compound; method; remark; reaction energy with each species adsorbed separately [eV]
H-transfer step from adsorbed CHCHCH(O)CHCCC to the Ru(10-11) surface, CHCHCH(O)CHCCC* → CCHCH(O)CHCCC* + H*; optB88-vdW//rev-vdW-DF2; not checked against measurements; -0.66